4H-silicon carbide, (As_Si–F_C) defect complex, ground-state structure at each charge state q / DD-r²SCAN (remark: not checked against measurements) / (+1/0) thermodynamic transition level above the valence band edge 2.71 eV / pressure coefficient of ε(+1/0) − E_V 0 meV/GPa / pressure coefficient of E_C − ε(+1/0) 3 meV/GPa
third transition state in the aqueous cleavage of the Si-N bond of Si(OH)3-NHSiH3 (a cluster model of silicon nitride) by water (helped by H2PO4⁻), 3 further explicit waters, etchant at 1 mol/L, associative path; at this point: Si-N breaks / B3LYP-D4/C-PCM / Si–N_LG distance (LG: leaving group) 2.442 angstrom / imaginary frequency magnitude 188 cm^-1
amorphous WO₃ with an OH density of 4.1 nm⁻², as a model of native W oxide, bis(cyclopentadienyl)ruthenium adsorbed, 1.46 nm² periodic slab model / rev-vdW-DF2//r²SCAN+rVV10 (remark: not checked against measurements; one patch of a glass that a learned potential made) / E_ads of the molecule (negative = bound) -0.88 eV
vanadium disilicide (VSi₂) [P6₂22], (112̄2) surface, outer planes as cut: VSi2/VSi2/VSi/Si at depths of 0.0/0.3/1.5/1.6 Å / r²SCAN+rVV10//rev-vdW-DF2 (remark: not checked against measurements) / WF 4.52 eV [measured: VSi2 (P6222): work function 3.2 eV (298 K)]
cerium-doped tetragonal-phase HfO₂ (P42/nmc), doping level 18.8% of cation sites, stress-free, Hf₂₆Ce₆O₆₄ SQS supercell, one configuration / DFT (PBEsol) (remark: the tetragonal cell is distorted, and is tetragonal only on average) / shortest axis of the pseudocubic unit cell 5.140 angstrom / middle pseudocubic lattice parameter 5.140 angstrom / largest of the three pseudocubic cell lengths 5.201 angstrom
Hf in place of one W atom 1.5 Å below the W(100) surface / rev-vdW-DF2 (remark: this method missed its lab check on pure metals) / substitutional formation energy E_form (Hf supplied by solid hafnium, W removed to solid tungsten) 0.09 eV / segregation energy E_seg with respect to the same type of site at a depth of 4.6 Å (negative if this site is favoured) -0.07 eV
surface-bound WF₃ on silicon-terminated tetragonal WSi₂(112) / detailed balance with unit sticking on rev-vdW-DF2 (remark: this method missed its lab check on binding energies; some starts fell apart, so it may be short-lived) / log10 of the desorption rate constant in s⁻¹ at 200 °C -23.7 / log10 of the desorption rate constant in s⁻¹ at 300 °C -16.4 / log10 of the desorption rate constant in s⁻¹ at 400 °C -11.3
gaseous FeH(CO)2, name: dicarbonylhydridoiron / PBE0-D3(BJ)//ωB97X-D3(BJ) (remark: not checked against measurements; a ground state's spin is unsure) / vertical IP 8.01 eV / vertical electron affinity EA_v 1.24 eV / adiabatic electron affinity (AEA) 1.71 eV
a shorted capacitor of tetragonal (P4mm) PbTiO3 (001) between SrO-ended SrRuO3(001) electrodes, 17 cation planes thick, ending in TiO2, cubic perovskite SrRuO3 strained to fit the film, abrupt single-domain model, with Zr in place of all the outermost cations at its top interface, polarized away from the top interface / r²SCAN+rVV10 (remark: not checked against measurements) / out-of-plane strain at the film centre with respect to bulk constrained to the same in-plane lattice -2.6 % / average out-of-plane polar cation–anion displacement in the bulk 0.41 angstrom
gallium zinc oxide (amorphous, 1 Ga per 5 Zn), O atom (bonded to 3 Zn; 3.93 Å from the defect) at interstitial H (charge -1; as a hydroxyl; nearest metals Zn at 2.4 Å, Zn at 2.4 Å, Zn at 2.6 Å, Zn at 2.6 Å and Zn at 3.3 Å) / r2SCAN meta-GGA (remark: not checked against measurements; a learned potential made the glass; it may ionize in a larger cell; metals trap two of the electrons, and in HSE06 such forms are almost never as stable as charge +1; includes a lasting rearrangement of the glass; without the cell's charged background, about 0.2 eV higher per unit of positive charge; with the core hole its sign may differ) / initial-state O 1s binding energy relative to the average for oxygen in the defect-free film -0.48 eV / initial-state ΔBE(O 1s) vs. the same atom without the defect 0.00 eV
H adatom on Ir(111) precovered with 3.9 C atoms per nm², periodic surface cell of 1.03 square nanometres / rev-vdW-DF2 (remark: this method missed its lab check on clean surfaces; the layer rearranges into a lower form than its reference; the search may have missed a lower arrangement of the layer) / ΔE_f (vs. H₂(g)) -0.38 eV / change in adsorbate binding energy from the clean surface (positive = weakened, negative = strengthened) 0.12 eV
interstitial Mo atom in amorphous hydrogenated silicon nitride, a-SiN:H, containing 20 at.% H, in charge state +1, E_F = (E_VBM + E_CBM)/2, averaged over the most favourable site per cell / r²SCAN+rVV10 on r²SCAN geometries (remark: not checked against measurements; the glass is a bond-switching model) / insertion energy relative to bulk Mo 2.75 eV / solution energy referenced to the isolated Mo atom -3.24 eV
bromine–lead neutral-atom pair in isolation, lead projectile, bromine target at rest, energies in the laboratory system, classical scattering by the repulsive branch of the lowest state identified / scalar-relativistic r²SCAN (remark: not checked against measurements) / elastic stopping cross section at 359 eV 775 eV Å² / elastic stopping cross section at 1078 eV 1490 eV Å² / elastic stopping cross section at 3593 eV 2820 eV Å² / elastic stopping cross section at 10779 eV 4610 eV Å²
InN [P63mc], extrinsic stacking fault on (0001), repeated every 54 Å / r2SCAN meta-GGA (remark: not checked against measurements) / theoretical bandgap narrowing 0.080 eV / valence-band offset relative to the perfect crystal (positive when the edge is higher) 0.064 eV / conduction band offset relative to the perfect crystal (positive upward) -0.016 eV
FeB-type titanium monosilicide [Pnma], r²SCAN geometry, b < c < a setting / LAK / average Fermi velocity 4.05 ×10⁵ m/s
amorphous InGaZnO4 of low density (5.53 g/cm³), In atom (bonded to 5 O at 2.05 to 2.16 Å), defect-free, quenched sample 6 / r²SCAN with semicore states (remark: such values missed their lab check, which had only other elements; a learned potential made the glass; the sign means little, as η is near 1) / ¹¹⁵In NQCC (C_Q) 138 MHz
low quartz (silica), point defect Ir_Si, net magnetization 2 μB (q = +1), 3 μB (q = 0), metastable geometry for q = +1 / r2SCAN meta-GGA (remark: such values missed their lab check) / emission FWHM at 0 K for electron capture in charge state +1 0.56 eV
dissociation of adsorbed SiClCH₂CHCH₂ into adsorbed SiCH₂CHCH₂ and Cl on the Co/Si-terminated CoSi(100) surface / harmonic transition-state theory on RPBE//rev-vdW-DF2 (remark: close to its periodic image, so may depend on the cell's size) / log10 of the forward rate coefficient in s⁻¹ at 200 °C 9.1 / log10 of the forward rate coefficient in s⁻¹ at 300 °C 9.8 / log10 of the forward rate coefficient in s⁻¹ at 400 °C 10.3 / log₁₀(k_−1/s⁻¹), reverse step, per site with θ = 1 for each reacting adsorbate, T = 300 °C 11.0
gas-phase DEA reaction TeO₂F₂ + e⁻ → TeOF₂ + O⁻ / CCSD(T)//ωB97X-D3(BJ) (remark: not checked against measurements) / E_th (thermochemical, 0 K) 0.61 eV
F adatom on Ru(0001) precovered with 15.7 Si atoms per nm², periodic surface cell of 1.02 square nanometres / optB88-vdW//rev-vdW-DF2 (remark: the same calculation in rev-vdW-DF2 missed its lab check on clean surfaces; the layer is metastable) / adsorption energy, with more negative values meaning stronger binding -4.95 eV / change in adsorbate binding energy from the clean surface (positive = weakened, negative = strengthened) -0.70 eV
the product complex of the gas-phase ligand exchange RhCl(CO)2 + AlH3 → RhH(CO)2 + AlH2Cl, singlet / ωB97X-D3(BJ) / ΔS with respect to the free reactants at 298 K and 1 bar -150.0 J/(mol K) / Rh–Al distance for the extra bond between the two reactants 2.47 angstrom / Rh-Al MBO (additional reactant–reactant bond) 0.48 / Rh–H distance for the extra bond between the two reactants 1.69 angstrom / Rh-H MBO (additional reactant–reactant bond) 0.46 / q_Hirshfeld (first reactant fragment) -0.04 e
amorphous HfO2 with 6.7 OH per nm², reaction [C2H5O]* + MoCl5 → Cl* + [C2H5O]MoCl4 at a full inhibitor layer of ethanol (bound by EtOH + OH* → C2H5O* + H2O; 5.9 per nm²), 1.19 nm² cell, gas at 10 Pa / transition-state theory on rev-vdW-DF2//r²SCAN+rVV10 (remark: not checked against measurements; an unconfirmed saddle; one patch of a glass that a learned potential made; with estimated vibrations) / log10 of the forward rate constant from the adsorbed state (s⁻¹) at 400 °C 1.9
Si3Ge (P-4m2) with Te on 12.5% of the Ge sites (1.5×10²¹ cm⁻³), ordered alloy, periodic array of neutral dopants, at the undoped r2SCAN lattice, no spin-orbit coupling / TASK on r²SCAN geometries (remark: not checked against measurements; the Fermi level is uncertain; the sampled k-points may miss some valleys) / height of the Fermi level above the conduction band bottom 1.003 eV
unpassivated silicon (100) in the p(2×2) tilted-dimer structure, surface Si atom (bonded to 3 Si, and to B of the adsorbate; 0.2 Å below the adsorbate-free surface's top heavy atom) beside intact adsorbed BCl3, adsorbed at a surface density of 0.85 × 10¹⁴ per cm² / r²SCAN+rVV10 (remark: at best metastable, as a reacted form is lower) / length of the shortest silicon–silicon bond 2.34 angstrom / upper end of the Si–Si bond-length range 2.39 angstrom / distance from surface Si to the bonded B atom of the adsorbate 2.04 angstrom
indium zinc oxide (amorphous, 1 In per 1 Zn), O atom (bonded to 1 In and 2 Zn; to 1 In and 3 Zn without the defect; 2.75 Å from the defect) at interstitial H (charge -1; as H on metal; nearest metals Zn at 1.6 Å, In at 1.9 Å, Zn at 2.4 Å, Zn at 2.7 Å and In at 2.8 Å) / LAK on r²SCAN geometries (remark: such values missed their lab check; a learned potential made the glass; usually not the lowest form at this charge) / ¹⁷O quadrupolar coupling constant C_Q -3.64 MHz
clean Mo(110) surface, reaction [O]* + Mo(NMe2)4 → NMe2* + [O]Mo(NMe2)3 (Mo(NMe2)4 = tetrakis(dimethylamido)molybdenum) at a full inhibitor layer of acetic acid (bound by AcOH → C2H3O* + O* + ½ H2; 3.9 per nm²), A = 1.54 nm², P = 10 Pa / transition-state theory on rev-vdW-DF2//r²SCAN+rVV10 (remark: not checked against measurements; from a constrained structure, not a true saddle; the adsorbed precursor is ionized, so this holds only at about one per cell; the true top may be higher; with estimated vibrations) / log10 of the forward rate constant from the adsorbed state (s⁻¹) at 250 °C -7.3
magnesium–tungsten neutral-atom pair in isolation, sign convention: + for a positive W end, state: lowest found / scalar-relativistic r²SCAN / μ at 0.25 Å separation 2.13 D / μ at 0.3 Å separation -0.16 D / μ at 0.35 Å separation -0.62 D / μ at 0.4 Å separation -1.23 D / μ at 0.45 Å separation -2.35 D / μ at 0.5 Å separation 2.62 D
the gas-phase reaction BiMe2(NEt2) → BiMe2 + NEt2 / PBE0-D3(BJ) / interatomic distance from bismuth to the nitrogen atom of the leaving ligand in the reactant 2.179 angstrom / total Wiberg-Mayer bond order to the leaving ligand 0.80 / compliance-based force constant of the bond that breaks 192 N/m / Bader fragment charge of the leaving ligand before dissociation -0.48 e / D_e to unrelaxed fragments 196 kJ/mol
amorphous mixed oxide of indium, gallium and zinc in the atomic proportions 2:3:1, Ga atom (neighbours O at 1.83, 1.89, 1.94 and 2.31 Å; H at 1.61 Å; nearest metal Ga at 2.90 Å; 1.61 Å from the defect) at interstitial H (charge -1; as H on metal; nearest metals Ga at 1.6 Å, Zn at 1.7 Å, Ga at 2.5 Å, Ga at 3.0 Å and In at 3.0 Å) / LAK ΔSCF on r²SCAN geometries (remark: not checked against measurements; a learned potential made the glass; usually not the lowest form at this charge; includes a lasting rearrangement of the glass; without the cell's charged background, about 0.2 eV higher per unit of positive charge) / XPS chemical shift ΔE_b of the Ga 2p level relative to its mean in the defect-free film -0.44 eV
amorphous In-Ga oxide (In:Ga = 1:5), O atom (bonded to 1 In and 2 Ga; 3.55 Å from the defect) at interstitial H (charge -1; as H on metal; nearest metals Ga at 1.7 Å, In at 2.3 Å, Ga at 2.5 Å, In at 2.8 Å and In at 3.1 Å) / r2SCAN meta-GGA (remark: such values missed their lab check; a learned potential made the glass; usually not the lowest form at this charge) / ¹⁷O quadrupolar coupling constant C_Q 5.12 MHz / η (EFG) 0.25
the reaction Al(C2H5)2Cl* → Al(C2H5)2* + Cl* on Al-terminated RuAl(100) / r²SCAN+rVV10//rev-vdW-DF2 (remark: this method puts whole depositions too far uphill) / ΔE_rxn (species adsorbed separately) 0.68 eV
Si–O bond cleavage in Si(OH)₃-OAl(OH)₂(H₂O) (aluminum silicate cluster model) by HF in aqueous solution, with 3 extra explicit water molecules and 1 M etchant, via an associative route / PBE0-D3(BJ)/SMD//B3LYP-D4 (remark: this method missed its lab check; the metal has fewer neighbors than in many solids, so may react far more easily than its film; the metal may hold too few waters; forms with a further bridge, which can be much lower, were left out) / Δ‡G at 25 °C (greatest increase from the reactants or any preceding local minimum) 63.4 kJ/mol / log10 of the Eyring rate constant per bond (s⁻¹) at 25 °C and 1 M etchant 1.7